DFT results

In2Al3PAs4 (space group Imm2, #44); PBE (remark: doubtful: it includes the strain energy of another functional's geometry); formation energy -0.39 eV per atom
Sn2PtSSe5 (space group Cm, #8); r²SCAN+D3(BJ); volume 24.6 Å³ per atom
Pb4TeS3 (space group Pm-3m, #221); PW91 (remark: doubtful: the cell and its end members may not have kept one structure); energy of mixing from PbTe and PbS in the Fm-3m structure 69.15 meV/atom
titanium niobium carbide (TiNbC2) (space group P4/mmm, #123), neutral v_C (next to 4 Nb and 2 Ti), 32 atoms per supercell; PBEsol; density of states within about 0.4 eV of the Fermi level 0.288 states/eV per atom
hafnium zirconium carbide (HfZrC2) (space group R-3m, #166), neutral v_Hf, 28 atoms per supercell; PBE; density of states within about 0.4 eV of the Fermi level 0.301 states/eV per atom
W2Se3S (space group Cm, #8); HSE06@PBE; calculated band gap 1.31 eV
TaMoS2Te2 (space group P-6m2), neutral Mo interstitial, 24-atom cell; r²SCAN; density of states within about 0.4 eV of the Fermi level 0.555 states/eV per atom
HfPtSe2Te2 (space group P3m1, #156), neutral v_Pt, 24 atoms per supercell, pure elements as reference; rVV10; formation energy 2.95 eV
lead tin cadmium sulfide (Pb2SnCd2S5) (space group R3m, #160), (11-20)-oriented surface, t_film = 8.0 Å; LDA; ionization potential 5.03 eV
thenardite (Na2SO4) (space group Fddd), (010) surface, 4.9 Å film; PBEsol; electron affinity 1.82 eV
iridium ditelluride (IrTe2) (space group C2/m, #12); PBEsol; density of states within about 0.2 eV of the Fermi level 0.196 states/eV per atom
Sn2SSe (space group R-3m, #166), (11-20)-oriented surface, t_film = 8.3 Å; optB86b-vdW (remark: doubtful: it includes the strain energy of another functional's geometry); surface energy 0.38 J/m²
PtS2 (space group P-3m1), sheet, 2 layers; HSEsol; ionization potential 6.05 eV
Ta2NbSi6 (space group C222), (001) surface, 13.1 Å film; PBE; density of states within about 0.2 eV of the Fermi level 0.650 states/eV per atom
Y2Te2Se, Sb substituting for Te in a sheet, 1 in 14; HSE03 (remark: doubtful); electron affinity 5.45 eV
Co-Ag compound Co3Ag (space group I4/mmm, #139), (100)-oriented surface, t_film = 7.4 Å; PW91 (remark: doubtful: it includes the strain energy of another functional's geometry); surface energy 1.85 J/m²